First-principles data

* PbFeO3 in P4mm: r2SCAN+U net magnetic moment μ 0.11 Bohr magnetons per atom
* orthorhombic TaNiIr2 in Cmcm, orthorhombic: r²SCAN net magnetic moment μ 0.16 Bohr magnetons per atom
* trigonal Li2NpN2 in P-3m1, trigonal: r²SCAN net magnetic moment μ 0.00 Bohr magnetons per atom
* orthorhombic manganese(II) oxide (MnO) in Cmcm, orthorhombic: r2SCAN+U net magnetic moment μ 0.00 Bohr magnetons per atom
* orthorhombic RbSb in P212121, orthorhombic: r2SCAN+rVV10 net magnetic moment μ 0.00 Bohr magnetons per atom
* BeSc2(SO4)4 in P-4: r²SCAN net magnetic moment μ 0.00 Bohr magnetons per atom
* Sr2GeTcO6 in P21/c: r²SCAN net magnetic moment μ 0.00 Bohr magnetons per atom
* monoclinic N2O6I2 in C2, monoclinic: r2SCAN+D4 net magnetic moment μ 0.00 Bohr magnetons per atom
* rhombohedral Cs2CdGeI6 in R3m, rhombohedral: r²SCAN net magnetic moment μ 0.00 Bohr magnetons per atom
* cubic lithium hexafluoromanganate(IV) (Li2MnF6) in Im-3, cubic: r²SCAN (remark: the magnetic order is undecided) net magnetic moment μ 0.33 Bohr magnetons per atom
* orthorhombic YMnNi in Cmcm, orthorhombic: r²SCAN net magnetic moment μ 1.12 Bohr magnetons per atom
* anti-CdI2-type dititanium oxide: PBEsol net magnetic moment μ 0.00 Bohr magnetons per atom
* trigonal SrLaO2F in P3m1, trigonal: HSE06 net magnetic moment μ 0.00 Bohr magnetons per atom
* cubic Sc3Zr in Pm-3m, cubic: PBE net magnetic moment μ 0.00 Bohr magnetons per atom
* TaOsAs in F-43m: PBE net magnetic moment μ 0.00 Bohr magnetons per atom
* monoclinic RbCr5Te4Se4 in C2/m, monoclinic: r²SCAN net magnetic moment μ 1.07 Bohr magnetons per atom
* tetragonal CsAuBr2 in I4/mcm, tetragonal: r2SCAN+rVV10 net magnetic moment μ 0.00 Bohr magnetons per atom
* rhombohedral mercury selenide (HgSe) in R-3, rhombohedral: r2SCAN+rVV10 net magnetic moment μ 0.00 Bohr magnetons per atom
* orthorhombic CuSiNS in Pca21, orthorhombic: PBE net magnetic moment μ 0.00 Bohr magnetons per atom
* triclinic Fe4Br7F3 in P1, triclinic: r2SCAN+U+rVV10 net magnetic moment μ 0.00 Bohr magnetons per atom
* Lu2NiTiO6 in R3: r2SCAN+U net magnetic moment μ 0.00 Bohr magnetons per atom
* Ni3Co2MnO8 in R-3m: r2SCAN+U net magnetic moment μ 0.07 Bohr magnetons per atom
* monoclinic CaLu2HfO6 in Pc, monoclinic: r²SCAN net magnetic moment μ 0.00 Bohr magnetons per atom
* monoclinic scandium thiophosphate (ScPS4) in C2/m, monoclinic: r2SCAN+rVV10 net magnetic moment μ 0.00 Bohr magnetons per atom